Calculated properties

We ran r2SCAN on a near-interface O vacancy at SiO2 on fully relaxed Si0.25Ge0.75(001) (interface 1, depth 1.5 Å into a-SiO2, 2 silicon neighbors) (remark: one site in one model; one charge is only metastable; the same calculation in HSE06 missed its lab check) and found that its defect transition level (+1/0) above E_V of Si0.25Ge0.75 is -2.03 eV.